First-principles data

With r²SCAN on HSE06 geometries, we obtain for Ti on Hf's site next to a vacancy of Hf in HfSiO4 (I41/amd) (charge -1, spin 1/2, about C1 symmetry, nucleus: O with 1 Si at 1.63 Å and 2 Hf at 2.11 to 2.33 Å, 2.69 Å from the atom with the most spin) (remark: this charge is never the stable one; in a test radical the isotropic part was over 25% off the all-electron value) an isotropic ¹⁷O hyperfine coupling a of -10.4 MHz and an axial ¹⁷O hyperfine coupling b (A∥ = a + 2b) of -8.88 MHz.
Calculations on H trapped at a vacancy of Si in TaSi2 (P6222) (H next to 2 Ta and 2 Si, including the vacancy's formation, H taken from H2 gas, removed Si referred to the pure element) with DFT (r2SCAN) (remark: not checked against measurements) yield a solution energy (without zero-point energy) of 1.98 eV and a solution energy (with zero-point energy) of 2.02 eV.
Calculations on a Si atom (in H7NSi3; bonded to 3 H and N) of reacted trisilylamine (split into H7NSi3 (on N) and 2 × H (on Ga)) on clean GaN(10-10) slab (surface coverage 1.01 nm⁻²) with HSE06 ΔSCF on r²SCAN+rVV10 geometries (remark: its lab check passed, but had no case like this; other products may be lower) yield a core-level Si 2p3/2 binding energy (from the vacuum level of the adsorbate-free surface, calibrated to one measured line) of 106.53 eV.
With PBEsol ΔSCF on r²SCAN+rVV10 geometries, we obtain for a surface F atom (bonded to Hf, and to Al of the adsorbate; 0.1 Å above the adsorbate-free surface's top heavy atom) beside intact adsorbed AlMe3 on fluorinated m-HfO₂(-111) at a coverage of 18.3 F atoms nm⁻² (surface coverage 0.76 nm⁻²) (remark: its lab check passed, but had no case like this; the surface is metastable, as it has a lower form; partly dissociated, with a bond stretched by over 18%; at best metastable, as a reacted form is lower; a bond of the surface opens) a core-level F 1s binding energy (from the vacuum level of the adsorbate-free surface, calibrated to one measured line) of 692.95 eV.
With r²SCAN+rVV10 on rescaled r²SCAN geometries, we obtain for F trapped at a vacancy of Nb in NbN (P-6m2) (F next to 2 Nb and 4 N) (remark: not checked against measurements) a binding energy of interstitial F to the vacancy (positive if they attract, without zero-point energy) of 2.80 eV and a binding energy of interstitial F to the vacancy (positive if they attract, with zero-point energy from r2SCAN) of 2.82 eV.
With DD-PBE0 on HSE06 geometries, we obtain for Sn_Y in C-type Y₂O₃ (charge 0, spin 1/2, on the Y site with 6 O at a mean 2.28 Å, about S6 symmetry, nucleus: Sn with 6 O at 2.27 to 2.28 Å, part of the defect and with the most spin) (remark: this charge is never the stable one; the isotropic part lacks core polarization) an isotropic ¹¹⁹Sn hyperfine coupling a of -23651 MHz and an axial ¹¹⁹Sn hyperfine coupling b (A∥ = a + 2b) of -7.97 MHz.
Calculations on a regular O atom near the interface of SiO2 on 4H-SiC(1-100) (1.2 Å into the amorphous SiO2 from interface 2, total charge +1, reaction: H in a bond of the channel → H on the interface's O) with r²SCAN + transition-state theory with a kT/h prefactor (remark: one path at one site in one model; not checked against measurements) yield a log10 of the zero-point-corrected forward rate per second (at 125 °C) of -2.8, a log10 of the zero-point-corrected forward rate per second (at 400 °C) of 3.8, a log10 of the zero-point-corrected reverse rate per second (at 125 °C) of -11.7 and a log10 of the zero-point-corrected reverse rate per second (at 400 °C) of -1.4.
With HISS, we obtain for Zr on Ga's site next to a vacancy of Ga in β-Ga2O3 (C2/m) (on the Ga site with 4 O neighbours at a mean 1.84 Å and the Ga site with 4 O neighbours at a mean 1.84 Å, net spin 2 μB at charge +2 and 1 μB at charge +1) (remark: the same atoms are lower as another defect; one charge is never the lowest (negative U); the pair isn't bound at some charges; the carrier changes its orbital on the way; one vibration describes it poorly; such barriers missed their lab check, and real ones can be far lower) a classical capture barrier from the configuration-coordinate curves (electron capture at charge +2) of 0.14 eV and a Marcus capture barrier (electron capture at charge +2) of 0.21 eV.